Simulation summary

According to LAK on r2SCAN geometries, a Ga atom (neighbours O at 1.88, 1.88 and 1.88 Å; H at 1.67 Å; nearest metal In at 3.07 Å; 1.67 Å from the defect) at an O vacancy holding one H (charge +1; as H on metal; the missing O was bonded to 1 In, 2 Ga and 1 Zn; nearest metals Ga at 2.0 Å, Ga at 2.0 Å, Zn at 2.1 Å, In at 2.4 Å and Zn at 3.7 Å) in InGaZnO4 in a low-density amorphous state at 5.24 g/cm³ (remark: such values missed their lab check; a learned potential made the glass; the structure isn't a minimum in HSE06) has a ⁷¹Ga quadrupole coupling C_Q (eQV_zz/h) of -11.2 MHz and a quadrupolar asymmetry parameter ηQ of 0.78.